Computed values

Bi3O4Br (P4/mmm) by AM05 → calculated band gap 0.88 eV
ZrSi3C4 (Amm2) by sX-LDA → calculated band gap 1.37 eV
Y3NiZn2Al3 (P-62m) by vdW-DF3-opt1 → calculated band gap 0.00 eV
Cu2GaFeO4 (P-6m2), +1.5% shear strain between [1-100] and [0001] by HSE06 hybrid DFT → calculated band gap 1.77 eV [lab value: CuGa0.5Fe0.5O2 (alloy, delafossite, R-3m): optical gap = 3.4 eV (film, direct)]
Ta5Au7 (C2/m) by PBEsol+SOC → calculated band gap 0.00 eV
RhNiAgAl3 (Amm2) by SCAN → calculated band gap 0.00 eV
IrPt5 (C2/m) by DFT (PBEsol) → calculated band gap 0.00 eV
C11H7N (P21), +1.5% biaxial strain in the (001) plane by HSE06+D3(BJ) → calculated band gap 3.41 eV